{"compound": "Ca₄N₂HI", "space_group": "R-3m", "method": "PET-OMat-S (machine-learned potential)", "elastic constant C44 [GPa]": 21.56, "Poisson's ratio (Hill average)": 0.237, "longitudinal speed of sound in a polycrystal [km/s]": 5.250, "transverse speed of sound in a polycrystal [km/s]": 3.081, "elastic Debye temperature [K]": 377.0}
{"compound": "ordered Cd₀.₇₅Mg₀.₂₅S₀.₇₅Te₀.₂₅", "space_group": "R3m", "method": "PET-OMAD-S (machine-learned potential)", "elastic constant C44 [GPa]": 14.21, "Poisson's ratio (Hill average)": 0.360, "longitudinal speed of sound in a polycrystal [km/s]": 4.002, "transverse speed of sound in a polycrystal [km/s]": 1.870, "elastic Debye temperature [K]": 210.6}
{"compound": "CsNCO", "space_group": "R3m", "method": "SevenNet-0 (machine-learned potential)", "elastic constant C44 [GPa]": 2.88, "Poisson's ratio (Hill average)": 0.403, "longitudinal speed of sound in a polycrystal [km/s]": 2.718, "transverse speed of sound in a polycrystal [km/s]": 1.095, "elastic Debye temperature [K]": 122.9}
{"compound": "intermetallic Ir₃Zn", "space_group": "P4/mmm", "method": "SevenNet-l3i5 (machine-learned potential)", "elastic constant C44 [GPa]": 78.64, "Poisson's ratio (Hill average)": 0.342, "longitudinal speed of sound in a polycrystal [km/s]": 3.882, "transverse speed of sound in a polycrystal [km/s]": 1.903, "elastic Debye temperature [K]": 260.7}
{"compound": "intermetallic Ca₈AgAu₃", "space_group": "P422", "method": "DFT-PBEsol", "elastic constant C44 [GPa]": 13.49, "Poisson's ratio (Hill average)": 0.317, "longitudinal speed of sound in a polycrystal [km/s]": 3.431, "transverse speed of sound in a polycrystal [km/s]": 1.778, "elastic Debye temperature [K]": 193.5}
{"compound": "Fe3Al2Si", "space_group": "P-3m1", "method": "PET-OMat-S (machine-learned potential)", "elastic constant C44 [GPa]": 88.13, "Poisson's ratio (Hill average)": 0.266, "longitudinal speed of sound in a polycrystal [km/s]": 7.276, "transverse speed of sound in a polycrystal [km/s]": 4.109, "elastic Debye temperature [K]": 606.6}
{"compound": "Pb₂AlTaO₆ (lead aluminum tantalum oxide)", "space_group": "Fm-3m", "method": "DFT-PBEsol", "elastic constant C44 [GPa]": 110.4, "Poisson's ratio (Hill average)": 0.279, "longitudinal speed of sound in a polycrystal [km/s]": 5.667, "transverse speed of sound in a polycrystal [km/s]": 3.140, "elastic Debye temperature [K]": 454.9}
{"compound": "Zr₆Sn₂O (zirconium tin oxide)", "space_group": "P-3m1", "method": "MACE-MPA-0 (machine-learned potential)", "elastic constant C44 [GPa]": 48.83, "Poisson's ratio (Hill average)": 0.338, "longitudinal speed of sound in a polycrystal [km/s]": 5.016, "transverse speed of sound in a polycrystal [km/s]": 2.483, "elastic Debye temperature [K]": 305.6}